Simulation summary

DFT (LDA) gives a Bi_Sn center (site 1 of 2) in BaSrSn2Se4 in P2/m (1 in 8) (remark: doubtful: it includes the strain energy of another functional's geometry) a substitution energy E_sub of 0.97 eV.
DFT-PBEsol predicts that a Pb_As center in a sheet of AsP (1 in 16) has a substitution energy E_sub of 1.10 eV.
SevenNet-0 (machine-learned potential) gives a Sb_Si center in beta-Mg2Si (1 in 16) a substitution energy E_sub of -0.49 eV.
PET-OMat-S (machine-learned potential) predicts that Bi substituting for Mg in AlB2-type MgB2 in P6/mmm (1 in 8) has a substitution energy E_sub of 3.60 eV.
SevenNet-l3i5 (machine-learned potential) predicts that a Ti_Ba center (8-fold site) in Ba3SiO5 in I4/mcm (1 in 12) has a substitution energy E_sub of 1.41 eV.
MACE-MPA-0 (machine-learned potential) gives Ni substituting for Rh in YRhAl4Ge2 in R-3m (1 in 4) a substitution energy E_sub of 0.76 eV.
r2SCAN+SOC predicts that a Cd_In center in antiperovskite La3InO in Pm-3m (1 in 8) has a substitution energy E_sub of 0.84 eV.
r2SCAN+D3(BJ)-ATM gives a Sn_Sb center (next to 1 Al and 3 Ga) in Ga5Al3As6Sb2 in Pm (1 in 4) (remark: doubtful) a substitution energy E_sub of 0.94 eV.
PET-MAD-S 1.6 (machine-learned potential) gives Ta substituting for Zr in a sheet of HfZrSnSe6 (1 in 4) a substitution energy E_sub of 1.71 eV.
DFT-r2SCAN predicts that a Cl_O center in Bi2O2Te in I4/mmm (1 in 10) (remark: doubtful) has a substitution energy E_sub of 2.29 eV.
BLYP gives a Bi_Si center in FeAl3Si2 in Pbcn (1 in 8) (remark: doubtful: it includes the strain energy of another functional's geometry) a substitution energy E_sub of 1.48 eV.
PET-OMAD-S (machine-learned potential) predicts that a Sb_Te center (next to 2 Be and 2 Zn) in BeZn3Te4 in P-4m2 (1 in 16) has a substitution energy E_sub of 1.29 eV.
PET-OMat-S (machine-learned potential) predicts that Mn substituting for Fe in Ta3FeS6 in P6322 (1 in 4) has a substitution energy E_sub of -0.67 eV.
DFT-HSE06 predicts that a Sn_P center (site 2 of 2) in Al7P4As3 in C2 (1 in 8) (remark: doubtful: it includes the strain energy of another functional's geometry) has a substitution energy E_sub of 3.21 eV.
DFT-PBEsol predicts that a Pb_Ag center in Ag2O3 in Fdd2 (1 in 12) has a substitution energy E_sub of -2.25 eV.
DFT-r2SCAN gives a Si_In center (next to 4 P) in In4NP3 in Amm2 (1 in 16) a substitution energy E_sub of -0.69 eV.
DFT-HSE06 predicts that a Te_Cl center in K2MgCl2I2 in I4/mmm (1 in 10) has a substitution energy E_sub of 3.33 eV.
r2SCAN+D3(BJ)-ATM gives a Si_Al center (site 2 of 3) in In4Al3P3As4 in Cm (1 in 9) (remark: doubtful: it includes the strain energy of another functional's geometry) a substitution energy E_sub of 2.12 eV.
DFT (LDA) gives a Bi_Ca center in β-Ca3N2 (1 in 18) (remark: doubtful: it includes the strain energy of another functional's geometry) a substitution energy E_sub of 2.70 eV.
DFT-HSE06 predicts that a Cu_Ga center (6-fold site) in Ca2Ga2O5 in Ima2 (1 in 8) has a substitution energy E_sub of 4.22 eV.
DFT-HSE06 predicts that Cl substituting for As in cubic BAs in F-43m (1 in 27) (remark: doubtful: it includes the strain energy of another functional's geometry) has a substitution energy E_sub of 5.01 eV.
BLYP predicts that a Sn_P center in ZrP2S6 in P42/m (1 in 8) (remark: doubtful: it includes the strain energy of another functional's geometry) has a substitution energy E_sub of 1.40 eV.
DFT-r2SCAN predicts that a Ge_Ga center in GaAl3N4 in P21 (1 in 4) has a substitution energy E_sub of 3.42 eV.
BEEF-vdW gives a Nb_Hf center in Ba3Hf2ZrO9 in P-3m1 (1 in 6) (remark: doubtful: it includes the strain energy of another functional's geometry) a substitution energy E_sub of 3.27 eV.